First-principles data

Within harmonic transition-state theory on rev-vdW-DF2, the reaction CH3CHC* → CH2CHC* + H* on Si-terminated C54-TiSi2(111) (remark: this method missed its lab check on barriers) is found to have a log10(k1/s⁻¹), forward step, T = 200 °C of 1.4, a log10(k1/s⁻¹), forward step, T = 300 °C of 3.4, a log10(k1/s⁻¹), forward step, T = 400 °C of 4.9 and a log₁₀(k_−1/s⁻¹), reverse step, per site with θ = 1 for each reacting adsorbate, T = 300 °C of 5.8.